Simulation summary

Crystal  Space group  Method  Calculated band gap [eV]
carbon dioxide (CO2)  Cc, monoclinic  WC  7.14